Measurements on unstrained GeS (orthorhombic, Pnma) find a band gap of 1.65 eV (direct). HSE06@PBE gives alpha-germanium(II) sulfide (biaxial ε_∥ = -1.5%, (100) plane) a computed band gap of 1.26 eV.